Ba₂GeTe₃ (space group C2/c, monoclinic) by r2SCAN + spin-orbit coupling -> magnitude of the valence-band spin splitting 0.00 meV, spin-splitting parameter α of the valence band 0.00 eV Å, magnitude of the conduction-band spin splitting 0.00 meV, coefficient α of the linear-in-k spin splitting in the conduction band 0.00 eV Å